Simulation summary

When the reaction RuO(dmbd)* → RuO* + dmbd* on Ru(10-11) (dmbd: 2,3-dimethylbutadiene) is calculated with harmonic transition-state theory on r2SCAN+rVV10//rev-vdW-DF2 (remark: the same calculation in rev-vdW-DF2 missed its lab check on barriers; the barrier may be far too high, as the path may not begin at the reactant's lowest pose; an earlier saddle may be higher; only an estimate, as no saddle converged), the decadic logarithm of the forward rate coefficient in s⁻¹ at 200 °C is -2.4, the decadic logarithm of the forward rate coefficient in s⁻¹ at 300 °C is 0.3, the decadic logarithm of the forward rate coefficient in s⁻¹ at 400 °C is 2.2 and the lg(k_rev/s⁻¹) at 300 °C, site-normalised, unit coverages is -0.3.